[GGA-PBEsol] fluorine diffusing through bulk molybdenum (remark: the same calculation in r2SCAN missed its lab check): migration barrier of the interstitial F = 0.24 eV